{"formula": "Hf2Pt3Ni3", "sg": "P6_3/mmc", "case": "neutral platinum vacancy, 48-atom supercell, referenced to the pure elements", "xc": "r²SCAN", "ΔEf [eV]": 2.50}
{"formula": "TiSn3S6Te2", "sg": "P3m1", "case": "neutral Te interstitial, 36-atom cell, from the pure elements", "xc": "HSE06+D3(BJ)", "remark": "doubtful: it includes the strain energy of another functional's geometry", "ΔEf [eV]": 1.58}
{"formula": "Mg2RhIn3", "sg": "Pmma", "case": "neutral H interstitial, 24-atom cell, from the pure elements", "xc": "r²SCAN", "ΔEf [eV]": 1.16}
{"formula": "CdHg4Zn3Te8", "sg": "Cmm2", "case": "neutral mercury interstitial, 32-atom supercell, referenced to the pure elements", "xc": "DFT-LDA", "remark": "doubtful: it includes the strain energy of another functional's geometry", "ΔEf [eV]": 1.27}
{"formula": "HgGeF6", "sg": "R-3", "case": "neutral Li interstitial, 32-atom cell, from the pure elements", "xc": "r2SCAN+rVV10", "remark": "doubtful: it includes the strain energy of another functional's geometry", "ΔEf [eV]": -3.14}
{"formula": "TiAu2Sn", "sg": "P4/mmm", "case": "neutral antisite titanium on the tin sublattice, 32-atom supercell, referenced to the pure elements", "xc": "GGA-PBEsol", "ΔEf [eV]": -0.11}
{"formula": "Ga3AlPAs3", "sg": "P3m1", "case": "neutral antisite gallium on the phosphorus sublattice, 32-atom supercell, referenced to the pure elements", "xc": "SevenNet-l3i5+D3(BJ) (machine-learned potential)", "ΔEf [eV]": 1.58}
{"formula": "Ta3ReSe8", "sg": "Imm2", "case": "neutral antisite rhenium on the tantalum sublattice (site 2 of 2), 24-atom supercell, referenced to the pure elements", "xc": "DFT-LDA", "remark": "doubtful: it includes the strain energy of another functional's geometry", "ΔEf [eV]": 0.85}
{"formula": "Co5Ni2Al5", "sg": "C2", "case": "neutral Co-on-Ni antisite, 36-atom cell, from the pure elements", "xc": "GGA-PBEsol", "ΔEf [eV]": 0.27}
{"formula": "Ti2Ta2Ge3Si5", "sg": "C2", "case": "neutral Ti vacancy (next to 4 Ge, 6 Si and 4 Ta), 24-atom cell, from the pure elements", "xc": "HSE", "remark": "doubtful: it includes the strain energy of another functional's geometry", "ΔEf [eV]": 3.69}
{"formula": "Sc2AgGa", "sg": "Fm-3m", "case": "neutral antisite gallium on the silver sublattice, 32-atom supercell, referenced to the pure elements", "xc": "r²SCAN", "ΔEf [eV]": -0.54}
{"formula": "FeCo2PdNi4", "sg": "P-4m2", "case": "neutral Fe-on-Pd antisite, 32-atom cell, from the pure elements", "xc": "r²SCAN", "ΔEf [eV]": -0.03}